r2SCAN-D4//ωB97X-D3(BJ) predicts that the gas-phase dissociation AlMe2(AsH3) → AlMe2 + AsH3 (remark: not checked against measurements) has a BDE at 0 K of 0.37 eV. ωB97M-V/SMD//B3LYP-D4 predicts that the aqueous reaction H2O2 + Zr(OH)3(NHZr(OH)3) → Zr(OH)3(OOH) + Zr(OH)3(NH2) (undissociated molecules at 1 mol/L in pure water, no explicit solvent) (remark: checked against only a few measurements) has a ΔG of reaction (25 °C) of -77.3 kJ/mol and an electronic energy difference ΔE_el (products minus reactants) of -69.0 kJ/mol.